formula; space group; theory; E_hull [meV per atom]; E_coh [eV per atom]; mass per unit volume [g/cm³]
Ag₂MgCl₆; P2₁/c, monoclinic; r2SCAN+rVV10; 26; 2.88; 3.63